{"formula": "C3H6CrN2O6", "sg": "P21/m", "xc": "G0W0+BSE", "lowest direct exciton binding energy [eV]": 2.775}
{"formula": "Co2IrNi3Ga2", "sg": "P-4m2", "xc": "PBEsol", "net magnetic moment μ [Bohr magnetons per atom]": 0.5}
{"formula": "CrW2CN2", "sg": "I4/mmm", "xc": "HSE06", "DOS near EF (about ±0.2 eV) [states/eV per atom]": 0.395}
{"formula": "Hf3Ru4Sb", "sg": "R-3m", "xc": "SevenNet-0 (machine-learned potential)", "E_f [eV atom⁻¹]": -0.6}
{"formula": "Ca2AuO2I", "sg": "R-3m", "xc": "MACE-MPA-0 (machine-learned potential)", "Hill shear modulus [GPa]": 22.02, "Young's modulus (Voigt–Reuss–Hill average) [GPa]": 58.47, "C11 [GPa]": 90.74, "C12 [GPa]": 46.28, "C13 [GPa]": 31.85, "C33 [GPa]": 106.5}
{"formula": "Hf2VCr2N5", "sg": "R3m", "xc": "r²SCAN", "remark": "doubtful: the cells may differ in a second way, such as a distortion that only some of them made, so their differences needn't come from the stated change", "net magnetic moment μ [Bohr magnetons per atom]": 0.2}
{"formula": "Y2Mn3RuSi4", "sg": "P-4m2", "xc": "PET-OMat-S (machine-learned potential)", "remark": "without LO-TO splitting", "highest-frequency Γ mode without LO–TO splitting [cm⁻¹]": 403}
{"formula": "CaPb2Te3", "sg": "Immm", "xc": "PBEsol", "S-wave velocity of the polycrystalline material [km s⁻¹]": 1.860, "θD^el [K]": 192.2}